Calculated properties

With r2SCAN-D4/SMD//B3LYP-D4, we obtain for the aqueous VO(OH)$_{2}$-OVO(OH)$_{2}$ + HF$_{2}$⁻ reaction (V–O cleavage, V$_{2}$O$_{5}$ cluster model) (3 additional explicit H₂O, etchant at 1 mol L⁻¹, path starting with binding of the new group at the metal center) (remark: this method missed its lab check; includes the metal's uptake of water; the metal may hold too few waters; forms with a further bridge, which can be much lower, were left out) a Gibbs energy of the reactant complex relative to the separated reactants (25 °C) of -2.6 kJ/mol, a Gibbs energy of the first transition state relative to the separated reactants (V-F forms and H transfer, 25 °C) of 16.4 kJ/mol, a Gibbs energy of the first intermediate relative to the separated reactants (with the bond whole and a new group other than water on the metal, 25 °C) of -25.8 kJ/mol, a Gibbs energy of the second transition state relative to the separated reactants (V-F forms and H transfer, 25 °C) of -5.6 kJ/mol, a Gibbs energy of the second intermediate relative to the separated reactants (with the bond whole and a new group other than water on the metal, 25 °C) of -11.4 kJ/mol and a Gibbs energy of the third transition state relative to the separated reactants (V-O breaks, 25 °C) of -0.5 kJ/mol.
Calculations on the aqueous cleavage of the Si-N bond of SiH3-NHSiH3 (a cluster model of hydrogen-rich nitride or polysilazane) by acid hydrolysis with H3O⁺ (3 further explicit waters, etchant at 1 mol/L, associative path) with ωB97M-V/C-PCM//B3LYP-D4 (remark: this method missed its lab check) yield a Gibbs energy of the reactant complex relative to the separated reactants (25 °C) of 26.2 kJ/mol, a Gibbs energy of the intermediate relative to the separated reactants (adduct, 25 °C) of 4.7 kJ/mol and a Gibbs energy of the product complex relative to the separated reactants (25 °C) of -33.3 kJ/mol.
Calculations on the H$_{3}$PO$_{4}$-induced splitting of the Si–N bond in a water-solvated silicon nitride cluster (Si(NH$_{2}$)F$_{2}$-N(SiH$_{3}$)$_{2}$) (3 extra explicit H2O, [etchant] = 1 M, associative pathway) with PBE0-D3(BJ)/SMD//B3LYP-D4 (remark: this method missed its lab check) yield a Gibbs energy of the reactant complex relative to the separated reactants (25 °C) of 26.3 kJ/mol, a Gibbs energy of the first transition state relative to the separated reactants (Si-O forms and H transfer, 25 °C) of 37.6 kJ/mol, a Gibbs energy of the first intermediate relative to the separated reactants (adduct, 25 °C) of 23.0 kJ/mol, a Gibbs energy of the second intermediate relative to the separated reactants (adduct, 25 °C) of -18.5 kJ/mol, a Gibbs energy of the third transition state relative to the separated reactants (Si-O forms, 25 °C) of -8.9 kJ/mol and a Gibbs energy of the third intermediate relative to the separated reactants (adduct, 25 °C) of -21.1 kJ/mol.
With ωB97M-V/SMD//B3LYP-D4, we obtain for aqueous Si-F hydrolysis on post-halogen-etch Si (Si(SiH$_{3}$)$_{3}$-F cluster) with H$_{3}$O⁺ as the acid (no further explicit waters, etchant at 1 mol/L, direct path with no adduct) (remark: this method missed its lab check; with so few waters the separated reactants lie too high, so the etchant seems too reactive) a Gibbs energy of the reactant complex relative to the separated reactants (25 °C) of 21.2 kJ/mol, a Gibbs energy of the transition state relative to the separated reactants (Si-O forms, Si-F breaks and H transfer, 25 °C) of 182.3 kJ/mol and a Gibbs energy of the product complex relative to the separated reactants (25 °C) of 69.7 kJ/mol.
With ωB97M-V/SMD//B3LYP-D4, we obtain for attack of H₂O₂ on the oxidized niobium nitride surface model NbO(OH)₂-NHNbO(OH)₂ in water that cleaves Nb–N and leaves O–O intact (plus 3 explicit H2O, etchant conc. 1 M, route beginning with attachment of the incoming group to the metal) (remark: this method missed its lab check; includes the metal's uptake of water; the metal may hold too few waters; forms with a further bridge, which can be much lower, were left out) a Gibbs energy of the reactant complex relative to the separated reactants (25 °C) of -50.4 kJ/mol, a Gibbs energy of the first transition state relative to the separated reactants (Nb-O forms, 25 °C) of -47.2 kJ/mol, a Gibbs energy of the first intermediate relative to the separated reactants (with the bond whole and a new group other than water on the metal, 25 °C) of -58.7 kJ/mol, a Gibbs energy of the second intermediate relative to the separated reactants (with the bond whole and a new group other than water on the metal, 25 °C) of -39.6 kJ/mol and a Gibbs energy of the product complex relative to the separated reactants (25 °C) of -139.8 kJ/mol.
With LC-ωPBE-D3(BJ)/SMD//B3LYP-D4, we obtain for the aqueous cleavage of the Si-N bond of Si(OPO(OH)2)(OH)2-NHSiH3 (a cluster model of nitride in phosphoric acid) by F⁻ (3 extra explicit H2O, [etchant] = 1 M, associative pathway) (remark: this method missed its lab check) a Gibbs energy of the reactant complex relative to the separated reactants (25 °C) of -29.6 kJ/mol, a Gibbs energy of the first transition state relative to the separated reactants (Si-F forms and H transfer, 25 °C) of 2.3 kJ/mol, a Gibbs energy of the first intermediate relative to the separated reactants (adduct, 25 °C) of -33.9 kJ/mol, a Gibbs energy of the second transition state relative to the separated reactants (2 H transfers, 25 °C) of -0.9 kJ/mol, a Gibbs energy of the second intermediate relative to the separated reactants (adduct, 25 °C) of -37.7 kJ/mol and a Gibbs energy of the third transition state relative to the separated reactants (Si-N breaks, 25 °C) of -22.0 kJ/mol.
Calculations on the aqueous cleavage of the Si-N bond of Si(NH2)3-NHCH3 (a cluster model of SiCN) by F⁻ (3 further explicit waters, etchant at 1 mol/L, associative path) with ωB97M-V/C-PCM//B3LYP-D4 (remark: this method missed its lab check) yield a Gibbs energy of the reactant complex relative to the separated reactants (25 °C) of 33.0 kJ/mol, a Gibbs energy of the first transition state relative to the separated reactants (Si-F forms, 25 °C) of 75.4 kJ/mol, a Gibbs energy of the first intermediate relative to the separated reactants (adduct, 25 °C) of 56.3 kJ/mol, a Gibbs energy of the second intermediate relative to the separated reactants (adduct, 25 °C) of 40.6 kJ/mol, a Gibbs energy of the third transition state relative to the separated reactants (Si-N breaks, 25 °C) of 67.7 kJ/mol and a Gibbs energy of the product complex relative to the separated reactants (25 °C) of 10.3 kJ/mol.
With ωB97M-V/SMD//B3LYP-D4, we obtain for the oxidation by aqueous Br$_{2}$ of the Si–Si bond in silicon modeled as a SiH$_{2}$(SiH$_{3}$)–SiH$_{3}$ cluster (3 additional explicit water molecules, 1 M etchant, single-step oxidation) (remark: this method missed its lab check) a Gibbs energy of the reactant complex relative to the separated reactants (25 °C) of 30.1 kJ/mol, a Gibbs energy of the transition state relative to the separated reactants (Si-Br forms, Si-O forms, Si-Si breaks and Br-Br breaks, 25 °C) of 88.9 kJ/mol and a Gibbs energy of the product complex relative to the separated reactants (25 °C) of -281.9 kJ/mol.
With ωB97M-V/C-PCM//B3LYP-D4, we obtain for the HF/H$_{3}$O⁺ pathway for Si–O cleavage of the SiO_xN_y model cluster Si(NH$_{2}$)$_{3}$-OSiH$_{3}$ in water (3 extra explicit H2O, [preassociated etchant] = 1 M, associative mechanism) (remark: this method missed its lab check) a Gibbs energy of the reactant complex relative to the separated reactants (25 °C) of -44.3 kJ/mol, a Gibbs energy of the first transition state relative to the separated reactants (Si-F forms and 2 H transfers, 25 °C) of -28.5 kJ/mol, a Gibbs energy of the first intermediate relative to the separated reactants (adduct, 25 °C) of -67.0 kJ/mol, a Gibbs energy of the second intermediate relative to the separated reactants (adduct, 25 °C) of -122.2 kJ/mol, a Gibbs energy of the third transition state relative to the separated reactants (Si-O forms, 25 °C) of -84.7 kJ/mol and a Gibbs energy of the third intermediate relative to the separated reactants (adduct, 25 °C) of -110.8 kJ/mol.
Calculations on Si–Si bond cleavage in the silicon cluster model SiH$_{2}$(SiH$_{3}$)-SiH$_{3}$ by OH⁻ in the presence of N(CH$_{3}$)$_{4}$⁺ in aqueous solution (3 extra explicit H2O, [preassociated etchant] = 1 M, associative mechanism) with ωB97M-V/C-PCM//B3LYP-D4 (remark: this method missed its lab check) yield a Gibbs energy of the reactant complex relative to the separated reactants (25 °C) of 40.2 kJ/mol, a Gibbs energy of the first transition state relative to the separated reactants (Si-O forms, 25 °C) of 36.1 kJ/mol, a Gibbs energy of the first intermediate relative to the separated reactants (adduct, 25 °C) of 16.4 kJ/mol, a Gibbs energy of the second intermediate relative to the separated reactants (with the bond broken and a new group on the center, 25 °C) of 22.8 kJ/mol and a Gibbs energy of the product complex relative to the separated reactants (25 °C) of -80.6 kJ/mol.
Calculations on the aqueous cleavage of the Si-O bond of Si(NHSiH3)2(OH)-OSiH3 (a cluster model of silicon oxynitride) by water (helped by H3PO4) (3 further explicit waters, etchant at 1 mol/L, associative path) with ωB97M-V/C-PCM//B3LYP-D4 (remark: this method missed its lab check) yield a Gibbs energy of the reactant complex relative to the separated reactants (25 °C) of 47.3 kJ/mol, a Gibbs energy of the first transition state relative to the separated reactants (Si-O forms, 25 °C) of 71.3 kJ/mol, a Gibbs energy of the first intermediate relative to the separated reactants (adduct, 25 °C) of 39.1 kJ/mol, a Gibbs energy of the second intermediate relative to the separated reactants (adduct, 25 °C) of 34.0 kJ/mol, a Gibbs energy of the third intermediate relative to the separated reactants (adduct, 25 °C) of 55.7 kJ/mol and a Gibbs energy of the fourth transition state relative to the separated reactants (Si-O breaks, 25 °C) of 67.3 kJ/mol.
Calculations on the aqueous YCl$_{2}$(H$_{2}$O)-OY(OH)$_{2}$(H$_{2}$O) + HF reaction (Y–O cleavage, Y$_{2}$O$_{3}$ cluster model) (3 additional explicit H₂O, etchant at 1 mol L⁻¹, path starting with binding of the new group at the metal center) with ωB97M-V/C-PCM//B3LYP-D4 (remark: this method missed its lab check; includes the metal's uptake of water; the metal may hold too few waters; forms with a further bridge, which can be much lower, were left out) yield a Gibbs energy of the reactant complex relative to the separated reactants (25 °C) of -157.0 kJ/mol, a Gibbs energy of the first transition state relative to the separated reactants (Y-F forms, 25 °C) of -141.6 kJ/mol, a Gibbs energy of the first intermediate relative to the separated reactants (with the bond whole and a new group other than water on the metal, 25 °C) of -180.3 kJ/mol, a Gibbs energy of the second transition state relative to the separated reactants (2 H transfers, 25 °C) of -126.9 kJ/mol, a Gibbs energy of the second intermediate relative to the separated reactants (with the bond whole and a new group other than water on the metal, 25 °C) of -111.2 kJ/mol and a Gibbs energy of the third transition state relative to the separated reactants (Y-O breaks, 25 °C) of -100.2 kJ/mol.